Calculated properties

Within HSE06+D3, C8H6Br4 (P-1, No. 2) (P = 4 GPa) is found to have a theoretical VBM–CBM gap of 3.84 eV.
Within DFT-r2SCAN, Al1 Cu5 Ni6 (Immm, No. 71) (+1% [010] uniaxial strain) is found to have a theoretical VBM–CBM gap of 0.00 eV.